| crystal | space group | functional | thermodynamic critical field at 0 K [mT] |
|---|---|---|---|
| ReMo3 | R-3m | derived from our DFT code (r2SCAN) and from Eliashberg theory (on PBEsol's linear response) | 210 |
| InHgNb3Ti3 | R3 | derived from ABINIT (r2SCAN) and from Eliashberg theory (on PBEsol's linear response) | 311 |